Formula & Symmetry & Method & Remark & Result \\
\hline
Ba2S3 & I4_1md & HSE06 & - & calculated band gap 2.57 eV \\
ordered Hf0.5Zr0.5Re & Fm-3m & r2SCAN & - & net moment 0.00 μB per atom \\
VCuAl2 (100) surface & P4/mmm & r²SCAN+rVV10 & - & surface energy 2.17 J/m² \\
Zr2MnFe3 & P63/mmc & r2SCAN & - & largest atomic moment 3.05 μB; magnetisation 0.93 T; size of the spin polarisation at Fermi level 3 %; lead of parallel spins over the best other order 57 meV per magnetic atom \\
CaNiIn4 (001) surface & Pmma & r2SCAN & - & adsorption energy of whole NH3 in r2SCAN -0.92 eV \\
GeSeS & P2_1/c & r²SCAN+rVV10, without spin-orbit coupling, averaged at 300 K, over all directions & - & mean hole mass 2.23 mₑ \\
Ta2Cr2C3 & C2/m & r2SCAN & - & shear modulus 156 GPa; Young's modulus 379 GPa \\
Co13Ni16 & I-43m & r2SCAN & - & volume 10.8 Å³ per atom \\
CuAl3As2Se2 & P-4m2 & r2SCAN & - & net moment 0.00 μB per atom \\
Sc6RhTe2 & P-62m & r²SCAN+rVV10 & the magnetic order is undecided & largest atomic moment 0.09 μB; magnetisation 0.06 T; size of the spin polarisation at Fermi level 14 %; lead of parallel spins over the best other order 2 meV per magnetic atom \\
Ag2CdSiTe4 & I-42m & the study of doping limits (r²SCAN, against HSE06's band edges) & - & n-type doping limit below the conduction-band bottom 0.591 eV; p-type doping limit above the valence-band top 0.07 eV \\
ordered Hg0.75Zn0.25Te & I-42m & r²SCANh & - & calculated least direct gap 0.46 eV; density 7.34 g/cm³; energy above competing phases 5 meV/atom \\
SrAl2SiO3N2 (001) surface & P2_12_12_1 & r2SCAN & - & ionization potential 4.64 eV \\
413 MAX phase AlTi4N3 (10-13) surface & - & r2SCAN & - & surface energy 2.30 J/m² \\
NiSeO4 (112) surface & Cmcm & r²SCAN+U & - & surface energy 0.61 J/m² \\
Ba3Ta4O12 & P4/mmm & r2SCAN & - & density 8.33 g/cm³; energy above competing phases 25 meV/atom; cohesive energy 7.00 eV/atom; states at Fermi level 0.20 per eV per atom \\